the reaction Ti(CH3CH(CH3)O)4* + H* → Ti(CH3CH(CH3)O)3* + CH3CH(CH3)OH* on Si/Ti-terminated Ti5Si3(0001) by rev-vdW-DF2 (remark: the program warned about an electronic state; the saddle is only one stage's, and another may be higher; a much lower path may exist; DFT didn't follow the whole path) => Ti-O bond length in the transition state (breaking bond) 2.18 Å, O···H distance in the TS geometry (bond making) 1.29 Å, imaginary frequency of the transition state (magnitude, rigid slab) 1202 cm-1, q_ads(TS), net Bader charge -0.54 e, zero-point vibrational energy correction to the forward reaction barrier -0.09 eV